{"compound": "ZrTeSe", "space_group": "P3m1", "method": "HSE06", "computed band gap [eV]": 0.17}